[DFT-HSE06] near-interface oxygen vacancy in a-La₂O₃/a-HfO₂, 3.2 Å from interface 2 in a-HfO₂, coordinated by 3 Hf (remark: one site in one model; this method missed its lab check): isotropic hyperfine coupling constant A_iso of the 177Hf nucleus with the most spin density, charge state -1 = 1.9 MHz
[DFT-HSE06] O-site vacancy in the amorphous phase of In₂O₃ (remark: a learned potential made the glass; not checked against measurements; the RPA puts such levels lower in energy; some of its traps are shallow in r2SCAN, and may ionise in a larger cell): σ[ε(+2/0)] over samples, each charge at its lowest-energy site = 0.13 eV
[DLPNO-CCSD(T)/CBS//B3LYP-D4 plus ωB97M-V/SMD solvation] H₃PO₄ attack on Si(OH)₃-OH in water with cleavage of the Si-O bond, 1 extra explicit H2O, 1 M etchant, associative mechanism (remark: this method missed its lab check): Gibbs free energy barrier at 25 °C (largest rise from the reactants or any preceding minimum) = 61.5 kJ mol⁻¹, log10 of the Eyring rate constant per bond (s⁻¹) at 25 °C and 1 M etchant = 2.0
[r2SCAN+rVV10//rev-vdW-DF2] reaction [CH3][N]1[SiH]2[N]([CH3])[C]12[CH3]* → cyclo[C(CH3)(NCH3)N(CH3)SiH]* on Co(0001) (remark: the same calculation in rev-vdW-DF2 missed its lab check; the path may rise further; it probably has a faster way to split; only an estimate, as no saddle converged; further bonds break past the saddle): energy barrier for the surface reaction from the adsorbed initial state = 1.27 eV, transition-state energy referenced to the vapor-phase reactant = -2.43 eV